Simulation summary

Compound & Case & Functional & Remark & Result \\
\hline
amorphous Ta2O5 with 4.7 OH per nm² & reaction OH* + BuSH → SBu* + H2O (BuSH = butanethiol), 1.27 nm² cell & r2SCAN+rVV10 & one patch of a glass that a learned potential made; the slab has a lower form & H–O separation at the saddle point for the bond that forms 1.26 angstrom; Ta–S separation at the saddle point for the bond that forms 2.63 angstrom; d$_{TS}$(S–H) of the bond cleaved in the reaction 1.59 angstrom; d$_{TS}$(Ta–O) of the bond cleaved in the reaction 2.06 angstrom; lower bound on the imaginary frequency of the transition state 1036 1/cm; ZPE contribution to the energy of the transition state measured from the separated reactants 0.00 eV \\
amorphous HfO2 with 6.7 OH per nm² & reaction C3H9OSi* + H2O → C3H10OSi + OH* at a full inhibitor layer of chlorotrimethylsilane (bound by SiMe3Cl + H* → SiC3H9* + HCl; 2.5 per nm²), 1.19 nm² cell & r2SCAN+rVV10 & one patch of a glass that a learned potential made & H–O separation at the saddle point for the bond that forms 1.13 angstrom; O–Hf separation at the saddle point for the bond that forms 2.08 angstrom; d$_{TS}$(O–H) of the bond cleaved in the reaction 1.27 angstrom; d$_{TS}$(O–Hf) of the bond cleaved in the reaction 2.43 angstrom; lower bound on the imaginary frequency of the transition state 256 1/cm; ZPE contribution to the energy of the transition state measured from the separated reactants 0.01 eV \\
amorphous SiO$_2$ with 4.1×10¹⁴ OH/cm² & reaction O-H* + HfCp(OMe)3 → O-Hf(C5H5)(OMe)2* + MeOH (HfCp(OMe)3 = (cyclopentadienyl)trimethoxohafnium), A = 1.45 nm² per cell & r2SCAN+rVV10 & one patch of a glass that a learned potential made; the slab has a lower form & H–O separation at the saddle point for the bond that forms 1.33 angstrom; Hf–O separation at the saddle point for the bond that forms 2.29 angstrom; d$_{TS}$(O–H) of the bond cleaved in the reaction 1.10 angstrom; d$_{TS}$(Hf–O) of the bond cleaved in the reaction 2.09 angstrom; lower bound on the imaginary frequency of the transition state 150 1/cm; ZPE contribution to the energy of the transition state measured from the separated reactants 0.02 eV \\
amorphous Al$_2$O$_3$ with 7.2×10¹⁴ OH/cm² & reaction C5H7O2* + H2 → Hacac + H* at a full inhibitor layer of acetylacetone (enol) (bound by Hacac + OH* → C5H7O2* + H2O; 3.6 per nm²), A = 1.11 nm² per cell & r2SCAN+rVV10 & one patch of a glass that a learned potential made; the slab has a lower form & H–O separation at the saddle point for the bond that forms 0.99 angstrom; H–Al separation at the saddle point for the bond that forms 1.62 angstrom; H-H distance at the transition state, for a bond that the reaction breaks 1.71 angstrom; smallest of the 3 scissile oxygen–aluminum bond distances at the transition state 1.95 angstrom; longest of the 3 scissile O–Al bond lengths in the TS geometry 3.41 angstrom; lower bound on the imaginary frequency of the transition state 160 1/cm \\